DFT results

| compound | space group | system | theory | remark | result |
|---|---|---|---|---|---|
| Nb<sub>2</sub>Mo<sub>2</sub>CN<sub>3</sub> | P3m1 | uniaxial [0001] strain of +1.2% | BLYP | - | electronic DOS in a window of about ±0.2 eV centered on the Fermi energy 0.398 states/eV per atom |
| RuPt<sub>4</sub>NiAl<sub>4</sub> | Amm2 | - | PET-OMat-S (machine-learned potential) | without LO-TO splitting | highest Γ-point phonon frequency 346 cm⁻¹ |
| Ba<sub>2</sub>Au<sub>2</sub>Te<sub>2</sub>Se | C2/m | - | PET-OMat-S (machine-learned potential) | - | Hill-averaged shear modulus G<sub>H</sub> 6.82 GPa; isotropic Young's modulus in the Voigt–Reuss–Hill (VRH) scheme 18.89 GPa; polycrystalline Poisson's ratio ν (Hill average) 0.386; longitudinal wave speed c<sub>L</sub> in a polycrystal 2.362 km s⁻¹; S-wave velocity of the polycrystalline material 1.020 km s⁻¹; θ<sub>D</sub> from elastic constants 103.6 K |
| ZnCuSn<sub>2</sub>O<sub>6</sub> | R3 | - | DFT (LDA) | - | total magnetic moment per atom 0.1 Bohr magnetons per atom |
| HfTi<sub>3</sub>Se<sub>8</sub> | C2/m | (001) in-plane biaxial strain of -0.75% | DFT-PBEsol | - | volume 21 A^3/atom |
| Sr<sub>2</sub>Pt<sub>3</sub>AuGa<sub>4</sub> | P-4m2 | (001) in-plane biaxial strain of +1% | LAK | - | electronic DOS in a window of about ±0.2 eV centered on the Fermi energy 0.454 states/eV per atom |
| TiWNiCu | Pm | - | DFT-HSE06 | - | electronic DOS in a window of about ±0.2 eV centered on the Fermi energy 0.425 states/eV per atom |
| Al<sub>4</sub>MnCu | P4/mmm | cell parameters taken from Ti<sub>4</sub>MnCu | DFT-PBEsol | - | average distance from each atom to its closest neighbor 2.564 angstrom; mean distance between the Al site and its first-shell neighbors 2.834 angstrom |